{"formula": "amorphous SiO2 with 4.1 OH per nm²", "case": "O atom (in a molecule with no bond to the surface; bonded to C; accepting 2 H bonds from O) of intact adsorbed benzaldehyde, coverage 0.69 per nm²", "xc": "r2SCAN on r2SCAN+rVV10 geometries", "remark": "one small patch, and a learned potential made the glass; the surface is metastable, as it has a lower form; at best metastable, as a reacted form is lower", "O Bader charge (ground state) [e]": -1.19, "net Bader charge of the core-ionized oxygen atom, core-hole charge included [e]": -0.71, "Bader electron gain ΔN of the adsorbate in response to core ionization (overestimates the transferred charge)": 0.11}
{"formula": "α-Al2O3", "sg": "R-3c", "case": "vacancy of O next to interstitial H, charge -1", "xc": "DFT (r2SCAN)", "q_Bader(O) averaged over 3 atoms 2.6 Å from the defect center [e]": -1.68, "O Bader charge (one atom, 2.7 Å from the defect center) [e]": -1.69, "q_Bader(O) averaged over 2 atoms 2.8 Å from the defect center [e]": -1.70, "Al Bader charge (one atom, 3.0 Å from the defect center) [e]": 2.51, "Al Bader charge (one atom, 3.1 Å from the defect center) [e]": 2.51, "O Bader charge (one atom, 3.3 Å from the defect center) [e]": -1.71}
{"formula": "monoclinic gallia", "case": "Bi dopant on a Ga site (Bi_Ga), charge 0, on the Ga site with 6 O at 1.94 to 2.07 Å", "xc": "DFT (r2SCAN)", "q_Bader(O) averaged over 3 atoms 2.2 Å from the defect center [e]": -1.29, "O Bader charge (one atom, 2.3 Å from the defect center) [e]": -1.31, "q_Bader(O) averaged over 2 atoms 2.4 Å from the defect center [e]": -1.30, "O Bader charge (one atom, 3.1 Å from the defect center) [e]": -1.30, "q_Bader(Ga) averaged over 2 atoms 3.2 Å from the defect center [e]": 2.00, "2-atom average QTAIM charge for the lower-valued of 2 kinds of Ga site 3.3 Å from the defect centre [e]": 1.90}
{"formula": "rutile SnO2", "sg": "P42/mnm", "case": "Re on Sn's site, charge +3, atom: O with 1 Re at 1.88 Å and 2 Sn at 2.23 Å, 1.9 Å from the defect", "xc": "DFT (r2SCAN)", "net Bader charge on O in the ground state [e]": -1.08, "Δq_Bader(O) relative to the pristine bulk [e]": 0.21}
{"formula": "Cl–Si(100)(2×1) with one Si–Cl bond per dimer atom", "case": "O atom (bonded to Ru; one of 2 alike) of intact adsorbed RuO4, coverage 0.85 per nm²", "xc": "r2SCAN on r2SCAN+rVV10 geometries", "remark": "at best metastable, as a reacted form is lower; a bond of the surface opens; less sure, as electrons probably drifted into a level that the hole pulls down", "net Bader charge of the core-ionized oxygen atom, core-hole charge included [e]": -0.41, "Bader electron gain ΔN of the adsorbate in response to core ionization (overestimates the transferred charge)": 0.44}
{"formula": "cobalt (Co)", "sg": "Fm3̄m", "case": "O interstitial defect (Oᵢ), ferromagnetic, most stable site, O next to 6 Co", "xc": "RPBE", "Bader charge on O [e]": -1.11, "V_Bader(O) [Å3]": 7.7, "magnetic moment on the O atom [μ_B]": 0.17, "defect-induced change in the total magnetic moment [μ_B]": -0.3}
{"formula": "gaseous trifluoroacetic acid (CF3COOH)", "case": "O atom (bonded to H and C), isolated molecule", "xc": "r2SCAN on r2SCAN+rVV10 geometries", "O Bader charge (ground state) [e]": -1.19, "net Bader charge of the core-ionized oxygen atom, core-hole charge included [e]": -0.73}
{"formula": "non-crystalline HfO₂ carrying 6.7 OH per nm² of surface", "case": "surface O atom (bonded to 4 Hf; 3.2 Å below the surface's top heavy atom; one of 2 alike)", "xc": "r2SCAN on r2SCAN+rVV10 geometries", "remark": "one small patch, and a learned potential made the glass", "O Bader charge (ground state) [e]": -1.30, "net Bader charge of the core-ionized oxygen atom, core-hole charge included [e]": -0.79, "CLS_max − CLS_min for O 1s over like atoms (initial state) [eV]": 0.18}